{"compound": "gas-phase oxidative addition of H2 to Cu(acac) to form CuH2(acac)", "system": "acac: acetylacetonate", "method": "ωB97X-D3(BJ)", "Hirshfeld charge on the Cu in the first reactant [e]": 0.41, "H-H distance (reacting bond in the second reactant) [Å]": 0.76, "H-H Mayer bond order (reacting bond in the second reactant)": 1.00}
{"compound": "gas-phase oxidative addition of SiH2Cl2 to CuCl to form CuH(SiHCl2)Cl", "method": "ωB97X-D3(BJ)", "Hirshfeld charge on the Cu in the first reactant [e]": 0.42, "Si-H distance (reacting bond in the second reactant) [Å]": 1.47, "Si-H Mayer bond order (reacting bond in the second reactant)": 0.94, "Hirshfeld charge on the Si in the second reactant [e]": 0.35}
{"compound": "gas-phase oxidative addition of SiH2Cl2 to CuI to form Cu(SiH2Cl)ClI", "method": "ωB97X-D3(BJ)", "Hirshfeld charge on the Cu in the first reactant [e]": 0.36, "Si-Cl distance (reacting bond in the second reactant) [Å]": 2.04, "Si-Cl Mayer bond order (reacting bond in the second reactant)": 1.18, "Hirshfeld charge on the Si in the second reactant [e]": 0.35}